DFT results

formula	functional	remark	static dielectric constant ε$_0$
amorphous silicon boron calcium oxide (B/(Si+B+Ca) = 0.38, Ca/(Si+B+Ca) = 0.06)	DFT (r2SCAN)	a learned potential made the glass	3.94
amorphous silicon potassium phosphorus sodium oxide (K/(Si+K+P+Na) = 0.3, P/(Si+K+P+Na) = 0.14, Na/(Si+K+P+Na) = 0.06)	DFT (r2SCAN)	a learned potential made the glass	5.40
amorphous Ge25As5S40Te30	DFT (r2SCAN)	a learned potential made the glass	12.1
amorphous Ge14Se58S28	DFT (r2SCAN)	a learned potential made the glass	6.59
amorphous Ge33S50Te17	DFT (r2SCAN)	a learned potential made the glass	9.29
amorphous Te-Sb-Si (18 at.% Sb and 18 at.% Si, balance Te)	DFT (r2SCAN)	a learned potential made the glass	23.9
amorphous Ge-S-As-Sb (30 at.% S, 20 at.% As and 6 at.% Sb, balance Ge)	DFT (r2SCAN)	a learned potential made the glass	20.4
amorphous zirconium lead oxide (Pb/(Zr+Pb) = 0.47)	DFT (r2SCAN)	a learned potential made the glass	22.5